DFT results

Formula & Case & Functional & Remark & Defect level (-1/-2) above EV of 4H-SiC [eV] \\
\hline
V_C near SiO2/4H-SiC on the polar (0001) and (000-1) faces & 3.1 Å from interface 2 toward the 4H-SiC bulk, C face (000-1) of 4H-SiC in contact with SiO2, Si-coordinated site, CN = 4 & DFT-r2SCAN & one site in one model; involves a charge that breaks a bond of the interface's own; the same calculation in HSE06 missed its lab check & 2.45 \\